First-principles data

According to PET-MAD-S 1.6 (machine-learned potential), β-NaS (11-20) (film 11.2 angstroms in thickness) has a surface energy of 0.49 J/m2.
At the PET-MAD-S 1.6 (machine-learned potential) level, Cd<sub>3</sub>Zn<sub>2</sub>Se<sub>4</sub>Te (010) (Cm) (film 6.5 angstroms in thickness) shows a surface energy of 0.39 J/m2.
According to PET-OMat-S (machine-learned potential), the P<sub>C</sub> defect in alpha-WC (substitution level 1/18) has a substitution energy of 1.47 eV.
At the PBE0@PBE level, GaAlB<sub>2</sub>N<sub>4</sub> (11-20) (P3m1) (film 4.3 angstroms in thickness) shows an ionization energy of 6.22 eV.
According to AM05, MoNiSi (F-43m) has a net moment of 0.41 μB/atom.
In the lab, Ta2C (P-3m1) shows a formation enthalpy of -210 kJ/mol (298.15 K). At the PBEsol level, alpha-Ta2C (P-3m1) shows an energy of formation of -0.66 eV/atom.
At the PBE level, Ti<sub>2</sub>MnCo (P4/mmm) shows an energy of formation of -0.41 eV/atom.
According to PBEsol, a neutral Hg vacancy in HgZnSSe (R3m) (28-atom cell) (remark: doubtful) has a net spin moment of the cell of 0.478 μB and a largest spin moment on one atom of 0.039 μB.
According to PBEsol, Ge<sub>3</sub>C (11-20) (P3m1) (film 3.6 angstroms in thickness) has a work function of 4.56 eV.
As measured, K2PdCl4 (P4/mmm) has a formation enthalpy of -1095 kJ/mol (298 K). At the PET-OMat-S (machine-learned potential) level, K<sub>2</sub>PdCl<sub>4</sub> (P4/mmm) shows an energy of formation of -1.55 eV/atom.
At the LDA level, the V<sub>Nb</sub> (q = 0) defect (next to 6 Se) in Nb<sub>2</sub>W<sub>2</sub>Se<sub>5</sub>Te<sub>3</sub> (P3m1) (periodic cell with 36 atoms) shows a density of states within about 0.4 eV of the Fermi level of 0.446 states/eV per atom.
At the PBEsol level, the Br<sub>Te</sub> defect in rock-salt SnTe (Fm-3m) (substitution level 1/16) shows a calculated gap between filled and empty levels of 0.000 eV.
At the PBEsol level, the (010) surface of CoFe (P21/m) (4.0 Å film) shows a work function of 4.66 eV.
According to PBEsol, MgZn<sub>4</sub>Se<sub>3</sub>Te<sub>2</sub> (Cm) has a calculated widest gap near the Fermi level of 1.177 eV and a calculated gap between filled and empty levels of 1.177 eV.
According to LDA, the S<sub>Se</sub> (q = 0) defect (site 2 of 2) in a sheet of Mo<sub>3</sub>S<sub>4</sub>Se<sub>2</sub> (periodic cell with 27 atoms) has a calculated widest gap near the Fermi level of 1.752 eV and a calculated gap between filled and empty levels of 1.752 eV.
At the PBEsol level, Al<sub>4</sub>AsP<sub>3</sub> (P-43m) shows an energy of formation of -0.54 eV/atom.
According to PBEsol, the Ta<sub>Ti</sub> defect in ZrGa2-type TiAl<sub>2</sub> (substitution level 1/12) has a substitution energy of 0.49 eV.
At the LDA level, Al<sub>6</sub>PAs<sub>2</sub>Sb<sub>3</sub> (Pm) shows a hole mass (harmonic mean over directions) of 0.300 m_e.
At the PBEsol level, the (001) surface of Zr2N (P42/mnm) (6.6 Å film) shows a work function of 3.12 eV.
According to PBE, IrAuIn<sub>4</sub> (11-20) (R-3m) (film 6.9 angstroms in thickness) has a calculated band gap of 0.00 eV.
According to r2SCAN, Al substituting for Ge in MgGeP2 (I-42d) (1 in 8) has a substitution energy of -0.06 eV.
According to LDA, TiGeO<sub>4</sub> (Cmmm) has a calculated widest gap near the Fermi level of 1.072 eV and a calculated gap between filled and empty levels of 1.072 eV.
At the r2SCAN level, the Ag<sub>Pt</sub> defect (site 3 of 4) in Pt<sub>4</sub>SiGe<sub>3</sub> (Pm) (Ag doping level: 6.25%) shows a lattice constant a of 5.791 Å, a lattice constant b of 3.669 Å, a lattice constant c of 6.117 Å, a mean distance from the doped site to its 10 nearest neighbours of 2.760 Å and a change in volume per atom of 0.854 %.
According to PBE, MnSe (R-3m) has a largest spin moment on one atom of 4.162 μB.